Relaxed structures from a DFT study of the gas-phase protolysis RhH(CO)4 + PH3 → Rh(PH2)(CO)4 + H2

They can include metastable forms and fragments. Learned potentials proposed many of the starting structures.

A free molecule (4 C, 2 H, 4 O, 1 P and 1 Rh atoms, singlet), relaxed in ωB97X-D3(BJ):
12
pbc="F F F"
Rh 0.297 0.25 -0.021
C 1.576 -0.882 0.962
O 2.287 -1.557 1.537
C -0.486 -0.373 -1.695
O -0.968 -0.758 -2.651
C -0.576 1.68 1.016
O -1.105 2.483 1.621
C 1.639 1.397 -0.857
O 2.414 2.06 -1.356
P -1.378 -1.179 0.992
H -1.187 -2.349 0.211
H -2.513 -0.773 0.242
